Computed values

## low-density a-InGaZnO4 (ρ = 5.53 g/cm³), O atom (bonded to 1 In, 1 Ga and 1 Zn; 3.40 Å from the defect) at interstitial H (charge -1; as a hydroxyl; nearest metals In at 2.6 Å, In at 2.7 Å, In at 2.9 Å, Ga at 3.1 Å and In at 3.3 Å)
r²SCAN results
remark: such values missed their lab check; a learned potential made the glass; metals trap two of the electrons, and in HSE06 such forms are almost never as stable as charge +1
quadrupole coupling C_Q of ¹⁷O: -5.11 MHz
field-gradient asymmetry η: 0.78

## amorphous multicomponent oxide with In, Ga and Zn cations in a mole ratio of 1:3:2, O atom (bonded to 2 Ga and 1 Zn at 1.84 to 1.92 Å) (the higher in coupling of 2 such), defect-free, melt-quenched sample 5
LAK on r2SCAN geometries results
remark: such values missed their lab check; a learned potential made the glass
quadrupole coupling C_Q of ¹⁷O: 4.51 MHz

## amorphous multicomponent oxide with In, Ga and Zn cations in a mole ratio of 2:1:1, O atom (bonded to 1 In, 1 Ga and 1 Zn at 1.86 to 2.18 Å), defect-free, melt-quenched sample 1
r²SCAN results
remark: such values missed their lab check; a learned potential made the glass
quadrupole coupling C_Q of ¹⁷O: 4.66 MHz
field-gradient asymmetry η: 0.77

## amorphous multicomponent oxide with In, Ga and Zn cations in a mole ratio of 1:4:1, O atom (neighbours Ga at 1.85 Å (which has 5 O), Ga at 1.93 Å (6 O), In at 2.31 Å (5 O); 2.59 Å from the defect) at interstitial H (charge -1; as H on metal; nearest metals In at 1.9 Å, In at 2.0 Å, Zn at 2.8 Å, In at 2.9 Å and Ga at 3.2 Å)
r²SCAN results
remark: such values missed their lab check; a learned potential made the glass; usually not the lowest form at this charge
quadrupole coupling C_Q of ¹⁷O: -4.75 MHz
field-gradient asymmetry η: 0.69

## amorphous multicomponent oxide with In, Ga and Zn cations in a mole ratio of 1:1:4, O atom (bonded to 1 Ga and 3 Zn at 1.97 to 2.05 Å), defect-free, melt-quenched sample 2
r²SCAN results
remark: such values missed their lab check; a learned potential made the glass
quadrupole coupling C_Q of ¹⁷O: -2.16 MHz
field-gradient asymmetry η: 0.41

## indium gallium oxide (amorphous, 1 In per 5 Ga), O atom (bonded to 3 Ga; 3.42 Å from the defect) at an O vacancy holding two H (charge +2; as one H on metal and a hydroxyl; the missing O was bonded to 3 Ga; nearest metals Ga at 2.0 Å, Ga at 2.2 Å, Ga at 2.6 Å, Ga at 3.2 Å and Ga at 3.4 Å)
HSE06 on r2SCAN geometries results
remark: such values missed their lab check; a learned potential made the glass
quadrupole coupling C_Q of ¹⁷O: 3.61 MHz

## indium gallium oxide (amorphous, 1 In per 1 Ga), O atom (bonded to 3 In and 1 Ga; 3.53 Å from the defect) at interstitial H (charge -1; as a hydroxyl; nearest metals In at 2.6 Å, In at 2.7 Å, Ga at 2.8 Å, In at 2.8 Å and In at 3.0 Å)
LAK on r2SCAN geometries results
remark: such values missed their lab check; a learned potential made the glass; the structure isn't a minimum in HSE06; metals trap two of the electrons, and in HSE06 such forms are almost never as stable as charge +1; includes a lasting rearrangement of the glass
quadrupole coupling C_Q of ¹⁷O: 2.21 MHz

## amorphous multicomponent oxide with In, Ga and Zn cations in a mole ratio of 1:3:6, O atom (bonded to 1 In, 1 Ga and 1 Zn at 1.85 to 2.09 Å), defect-free, melt-quenched sample 1
HSE06 on r2SCAN geometries results
remark: such values missed their lab check; a learned potential made the glass
quadrupole coupling C_Q of ¹⁷O: 4.31 MHz

## amorphous multicomponent oxide with In, Ga and Zn cations in a mole ratio of 2:3:1, O atom (bonded to 4 In; 2.81 Å from the defect) at an O vacancy holding two H (charge +2; as one H on metal and a hydroxyl; the missing O was bonded to 2 In, 1 Ga and 1 Zn; nearest metals Ga at 1.8 Å, In at 2.2 Å, Zn at 2.5 Å, In at 2.5 Å and In at 3.6 Å)
HSE06 on r2SCAN geometries results
remark: such values missed their lab check; a learned potential made the glass
quadrupole coupling C_Q of ¹⁷O: 3.34 MHz

## amorphous In-Ga-Zn oxide (In:Ga:Zn = 1:1:2), O atom (bonded to 1 In, 1 Ga and 1 Zn at 1.89 to 2.03 Å), defect-free, quenched sample 4
r²SCAN results
remark: such values missed their lab check; a learned potential made the glass
quadrupole coupling C_Q of ¹⁷O: 4.23 MHz
field-gradient asymmetry η: 0.37